First-principles data

1. diamond (C), substitutional chlorine impurity, charge +1, spin 1, about C2v symmetry: HSE06 (remark: such values missed their lab check; not corrected for spin contamination) ZFS parameter D (spin-spin only) 3799 MHz, spin-spin ZFS parameter abs(ESS) 1029 MHz
2. 4H-SiC, complex of a silicon vacancy and a nitrogen-on-carbon substitution, 4H polytype, charge state -1, S = 1, at the hexagonal C and quasi-cubic Si sites, approximately Cs symmetry: r2SCAN on HSE06 geometries (remark: such values missed their lab check; not corrected for spin contamination) ZFS parameter D (spin-spin only) 2004 MHz, spin-spin ZFS parameter abs(ESS) 238 MHz
3. MgO in Fm-3m, C on O's site, charge +1, spin 3/2, about Oh symmetry: PBEsol on HSE06 geometries (remark: such values missed their lab check; not corrected for spin contamination; values under 150 MHz may be the supercell's) ZFS parameter D (spin-spin only) -1 MHz, spin-spin ZFS parameter abs(ESS) 0.00 MHz
4. α-quartz SiO2 in P3221, complex of a nitrogen-on-oxygen substitution and a magnesium-on-silicon substitution, -1 charge state, S = 1, near-C1 symmetry: r2SCAN on HSE06 geometries (remark: such values missed their lab check; not corrected for spin contamination; values under 150 MHz may be the supercell's) ZFS parameter D (spin-spin only) 50004 MHz, spin-spin ZFS parameter abs(ESS) 19 MHz
5. c-Si, complex of interstitial carbon and a substitutional gold impurity, net charge 0, electron spin 3/2, roughly Cs local symmetry: DD-PBE0 on HSE06 geometries (remark: such values missed their lab check; a state with opposed spins is lower; the ground state is unsure; not corrected for spin contamination; values under 150 MHz may be the supercell's; D's sign means little) ZFS parameter D (spin-spin only) -243 MHz, spin-spin ZFS parameter abs(ESS) 78 MHz